Calculated properties

| compound | case | theory | remark | IR intensity per cell with the field normal to the surface [km/mol] |
|---|---|---|---|---|
| α-cristobalite SiO2(101) with 4.9 single silanols per nm² | band of the symmetric Ru-C stretch of CH bonded to two C and Ru (one mode per cell) at the reacting site before the step O-Ru(C5H5)* + HCOOH → O-Ru(O2CH)* + CpH (earlier: RuCp2 binds at O-H and loses Cp as CpH), 1.6 nm² cell | PBEsol | not checked against measurements; less sure, as it couples to atoms that were held | 7.0 |